Calculated properties

Q: What does r2SCAN molecular dynamics give for one impact of a neutral 25 eV Kr atom on (100)-oriented Si slab with a 2×1 reconstruction and every dimer atom singly terminated by H (normal incidence aimed 1.92 Å from one Si and 0.14 Å from another, these lying 1.2 Å and 2.5 Å below the top respectively, slab at 0 K) (remark: the slab is thin for this impact; one trajectory, not a mean)?
A: The maximum depth d_max of Kr below the topmost host atom (negative above it) is 3.87 Å.

Q: What does DD-r2SCAN give for the Sn–N complex (Sn_Ga–N_O) in monoclinic IGZO in P2/m (cation-ordered model, O sublattice site surrounded by 2 Ga + 2 Zn at 2.03 Å on average, spin moment 1 μB at charge +1 and 0 μB at charge 0, higher-energy local minimum at charge 0) (remark: such values missed their lab check)?
A: The emission bandwidth at 0 K for electron capture by a center of charge +1 is 0.47 eV and the PL FWHM (0 K, hole capture, initial charge 0) is 0.43 eV.

Task: estimate the ωB97M-V//ωB97X-D3(BJ) result for an intermediate of the gas-phase ligand exchange Rh(CH3)3F3 + Al(CH3)3 → Rh(CH3)4F2 + Al(CH3)2F (doublet, whose only reacting bonds are the old Al-C and the new Al-F, off the path) (remark: not checked against measurements; a species has a lower, rearranged form).
Answer: ΔH(298 K) relative to separated reactants -266.7 kJ/mol

Task: estimate the r2SCAN result for hexagonal beryllium oxide in P63mc (wurtzite-type, sheared along [-12-10] on (10-10) with the remaining stresses relaxed to zero).
Answer: shear force per unit deformed area at 21% shear strain 26.4 GPa, shear force per unit deformed area at 24.5% shear strain 28.1 GPa, shear force per unit deformed area at 28% shear strain 29.0 GPa, shear force per unit deformed area at 31.5% shear strain 29.1 GPa and shear force per unit deformed area at 35% shear strain 28.3 GPa

Task: estimate the HSE06 result for the Li–Mn complex (Li_i–Mn_Ga) in hexagonal gallium nitride (charge 0, spin 5/2, about Cs symmetry, nucleus: Ga with 4 N at 1.91 to 1.97 Å, 3.04 Å from the atom with the most spin) (remark: the isotropic part lacks core polarization).
Answer: Fermi contact term for ⁶⁹Ga 8.37 MHz and axial hyperfine coupling constant b of ⁶⁹Ga (with A∥ = a + 2b) 0.73 MHz

Task: estimate the one-shot HSE06 on r2SCAN+rVV10 orbitals and geometries result for an unsupported r-HfO2(111) film (R3, 5 cation layers) (hkl with respect to a = 5.1 Å, b = 5.1 Å, c = 5.1 Å, both surfaces with 1 adsorbed HF per 44 Å² supercell, surfaces named by the as-cut polarization direction) (remark: not checked against measurements; the film left that phase as it relaxed, and what it became depends on the search; sensitive to the arrangement of H; the k-mesh can miss a band edge).
Answer: ionization potential of the positively poled surface 8.41 eV, VBM depth below the vacuum level of the negative polar face 8.40 eV, EA (positive polar face) 2.15 eV, E_vac − E_CBM at the negative polar face 2.15 eV and calculated band gap (counting any surface states) 6.2 eV

Task: estimate the r2SCAN+rVV10 result for SiBr4 adsorbed on bare monoclinic ZrO2(-111) (coverage 0.75 per nm², intact) (remark: at best metastable, as a reacted form is lower in r2SCAN+rVV10).
Answer: length of the shortest adsorbate-to-surface Br-Zr bond 3.22 Å and maximum change in Br–Si bond length upon adsorption 0.021 Å

Q: What does PBEsol give for the band of the symmetric Ru-F stretch of F bonded to three Ru (one mode per cell) at the reacting site before the step WF5* → WF4* + F* (earlier: WF6 dissociates at its bond to F) on bare ruthenium (0001) substrate (A_cell = 1.0 nm²)?
A: The mean length of the bonds involved in the stretch is 2.233 Å.

Task: estimate the rev-vdW-DF2 result for the reaction Mo(CH2CHCH2)Cp(CO)2* → MoCp(CO)2* + CH2CHCH2* on Mo(321) precovered with 10.8 H per nm² (lateral cell area: 1.67 nm²) (remark: this method missed its lab check on clean surfaces' barriers).
Answer: apparent activation barrier, referenced to the gas-phase reactant -2.39 eV

Task: estimate the HSE06-D3(BJ)//r2SCAN+rVV10 result for the etch step *InF + HF(g) → *InF-F + H (on 1 O) (HF splitting its H-F bond; once the site has reacted with 1 HF) on clean bixbyite In2O3(111) surface (1.78 nm² slab model) (remark: not checked against measurements).
Answer: energy of adsorption before reaction (negative = favourable) -1.13 eV and E_rxn (product minus isolated reactants) -1.18 eV

Q: What does rev-vdW-DF2//r2SCAN+rVV10 give for a neutral Sb atom on As's site in bare AlAs(110) (lateral cell area of 1.36 nm²) (remark: r2SCAN+rVV10 missed its lab check)?
A: The ΔE_seg(L6→L1, the top layer), negative for favourable segregation is -0.45 eV, the ΔE_seg(L6→L2), negative for favourable segregation is -0.07 eV, the E_seg(6→3), negative = favourable is -0.09 eV and the energy change on moving the atom from the sixth to the fourth layer is -0.01 eV.

Q: What does HISS give for substitutional F at the O site in a-InGaZnO with In:Ga:Zn = 10:1:1 (remark: a learned potential made the glass; not checked against measurements; a lower hop is often missed; one hop doesn't show how mobile it is; the sites that gave a value needn't be typical)?
A: The σ_site of the lowest single-jump barrier for F migration, charge +1 is 0.50 eV.

Q: What does HSE06-D3(BJ) on r2SCAN+rVV10 geometries give for one H2O molecule on free-standing graphene with a six-atom pore (one ring) (physically adsorbed) (remark: the molecule can also react with the sheet)?
A: The magnitude of the largest atomic moment opposing the main one, in its PAW sphere is 0.58 μB and the magnitude of the largest atomic moment in its PAW sphere is 0.58 μB.

Q: What does RPBE//r2SCAN+rVV10 give for the etch step CF4(g) → CF3 (on 1 Pt) + F (on 1 Pt) (CF4 breaking its C-F bond) on bare Pt(111) (1.07 nm² cell) (remark: not checked against measurements; its electronic state is in doubt)?
A: The adsorption energy of the reactant in the initial state, negative when bound is 0.18 eV and the energy change from the separated reactants to the product is 1.10 eV.

Q: What does TASK on r2SCAN geometries give for 1.4×10²¹ cm⁻³ Si-doped InAlP2 (P-4m2 host, In-site dopant fraction 12.5%) (long-range-ordered alloy, regularly spaced neutral dopants, constrained to the pristine r2SCAN cell, no SO coupling) (remark: not checked against measurements)?
A: The energy of the conduction-band valley on the Γ→Z line at 0.21 of its length relative to the CB minimum, undoped host is 0.108 eV, the doping-induced change in the energy of the electron valley at 0.21 along the Γ→Z line above the conduction band edge is 0.014 eV, the energy of the conduction valley at R relative to the band edge in the undoped host is 0.102 eV and the Δ energy of the R conduction valley above the CBM, doped vs. undoped is -0.040 eV.

Q: What does r2SCAN give for an Br-treated OSi2≡Si dangling bond near the interface of the HfO2/SiO2 bilayer on Si(001) (0.5 Å from the bottom SiO2/Si(001) interface (interface 4), on the Si side) (remark: one site in one model; the site was built around H, so may be tight; a lower structure may be missing; its depth differs with its charge; not checked against measurements)?
A: The binding energy of Br relative to a free Br atom (positive if bound), charge state 0 before and after binding is 3.84 eV, the Br detachment energy to a free atom (electron chemical potential at the Si valence band top, positive if bound) is 3.84 eV, the E_bind (isolated Br atom reference, EF = EV + Eg/2 of Si, > 0 if bound) is 3.84 eV and the binding energy Eb with respect to a free Br atom (EF at the Si CBM, Eb > 0 if bound) is 3.84 eV.

Q: What does PBEsol give for the band of the O-C stretch of CH3 bonded to O (the 3rd highest in wavenumber of 3 such; one mode per cell) at the reacting site before the step O-Hf(OMe)3* → O-HfH(OMe)2* + H2C=O (earlier: Hf(OMe)4 monomer binds at O-H and loses OMe as MeOH) on α-cristobalite SiO2(101) with a single-silanol density of 4.9 nm⁻² (A_cell = 1.6 nm²) (remark: not checked against measurements)?
A: The per-cell infrared absorption intensity for light polarized normal to the surface is 7.2 km/mol.

Task: estimate the rev-vdW-DF2//r2SCAN+rVV10 result for the reaction PH3(g) + Cl* → PH2* + HCl(g) (exchange with a surface group; the molecule's H atom bonds to the surface group's Cl atom, and the rest of the molecule stays on the surface) at a surface Ga atom on GaAs (110) surface, otherwise clean (H on an adjacent As, 1.35 nm² surface cell) (remark: not checked against measurements).
Answer: ΔE_ads before reaction (negative if bound) -0.86 eV, E_rxn (separated products vs. separated reactants) 0.95 eV, product-complex energy relative to the separated reactants (products adsorbed, not yet desorbed) 0.60 eV and energy cost of desorbing the gaseous product from the surface 0.36 eV

Task: estimate the r2SCAN result for O diffusion along the coincidence interface of Ir(111) with O-terminated α-quartz SiO2(0001) (13:4 coincidence cell, rotation angle 13.9°, SiO2 strained by -0.4% and -0.4%) (remark: this method missed its lab check; an idealized interface; metastable, as the host can rebuild around the defect; may depend on the cell's width).
Answer: diffusion activation energy along [-101], including any defect formation 1.51 eV, diffusion activation energy along [1-21], including any defect formation 1.51 eV, change in diffusion activation energy from bulk to boundary (direction of lowest activation energy) -1.35 eV and difference between grain-boundary and bulk activation energies plus segregation energy (lowest-barrier direction) -4.27 eV

Task: estimate the harmonic transition-state theory on RPBE//rev-vdW-DF2 result for the reaction Sc(Me-amd)(Cp)* → Sc(Me-amd)* + (Cp)* on Sc/Si-terminated ScSi(010) (axes c < a < b) (Me-amd: N,N'-dimethylacetamidinate).
Answer: log10 of the forward rate constant in s⁻¹ at 200 °C -3.4, log10 of the forward rate constant in s⁻¹ at 300 °C -0.5, log10 of the forward rate constant in s⁻¹ at 400 °C 1.5 and base-10 logarithm of the per-site reverse rate constant in s⁻¹ at 300 °C and unit coverages 8.3

Task: estimate the rev-vdW-DF2 result for the band of the symmetric C-H stretch of CH3 bonded to N (2 modes per cell) at the reacting site after the step SiMe3(NMe2) → SiMe3* + NMe2* on bare (010) facet of β-phase Ga2O3 (A_cell = 1.4 nm²) (remark: such values missed their lab check in r2SCAN+rVV10; the product may have lower forms).
Answer: intensity-weighted band center in the harmonic approximation 2920 cm⁻¹

Q: What does LAK ΔSCF on r2SCAN geometries give for an O atom (neighbours Zn at 1.89 Å (which has 4 O), Zn at 1.92 Å (4 O), Zn at 2.04 Å (3 O), Zn at 2.10 Å (4 O); 2.46 Å from the defect) at an O vacancy holding one H (charge -1; as H on metal; the missing O was bonded to 4 Zn; nearest metals Zn at 1.6 Å, Zn at 1.6 Å, Zn at 1.8 Å, Zn at 2.1 Å and Zn at 3.3 Å) in a-In-Zn-O (cation ratio In:Zn = 1:2) (remark: not checked against measurements; a learned potential made the glass; it may ionize in a larger cell; metals trap two of the electrons, and in HSE06 such forms are almost never as stable as charge +1; without the cell's charged background, about 0.2 eV higher per unit of positive charge)?
A: The O 1s chemical shift in binding energy, referenced to the average of all O sites in the defect-free film is -0.14 eV.

Task: estimate the harmonic transition-state theory on r2SCAN+rVV10//rev-vdW-DF2 result for the decomposition of surface-bound (CH3)2NNH2 to surface-bound CH3N(CH2)NH2 and H on Rh(111) with 9.9 coadsorbed F atoms per nm² (lateral cell area: 1.01 nm²) (remark: the same calculation in rev-vdW-DF2 missed its lab check on clean surfaces' barriers; any barrier to entering the layer is left out; the slab's lower magnetic state isn't used; may be too fast, as any rise to the separated fragments isn't counted).
Answer: log10 of the reactive uptake coefficient at 300 °C, excluding site blocking by the layer 0.0

Task: estimate the ωB97X-D3(BJ) result for the transition state of the gas-phase abstraction Pt(CH3)2(cod) + O → Pt(cyclo[CH2CH2CHCHCH2CHCHCH])(CH3)2 + OH (triplet path; cod: 1,5-cyclooctadiene).
Answer: C-H distance (breaking bond) 1.31 Å, Mayer bond order of the scissile carbon–hydrogen bond 0.55, distance between the O and H atoms of the bond being made 1.22 Å and O–H Mayer bond order (forming bond) 0.46